{"compound": "amorphous In-Ga-Zn oxide (In:Ga:Zn = 3:2:1)", "system": "Zn atom (bonded to 5 O at 1.98 to 2.22 Å), defect-free, quenched sample 6", "method": "DFT-r2SCAN", "remark": "such values missed their lab check; a learned potential made the glass", "quadrupole coupling C_Q of ⁶⁷Zn [MHz]": -8.3, "field-gradient asymmetry η": 0.34}